## calcium-doped ZrO2 in the polar Pca2_1 phase, Ca on 6.25% of cation sites with compensating V_O on 3.12% of O sites, biaxially strained (0%) (001) film, one Zr30Ca2O62 special quasi-random supercell, monodomain state, direction 1 the long axis and direction 3 the polar axis, with P measured from fluorite
r2SCAN+rVV10 results
remark: the polar phase is strongly distorted
frozen-ion piezoelectric stress coefficient e33: 0.43 C m⁻²
internal-relaxation part of the piezoelectric stress coefficient e33: -0.24 C m⁻²
unrelaxed-ion elastic constant C33: 440 GPa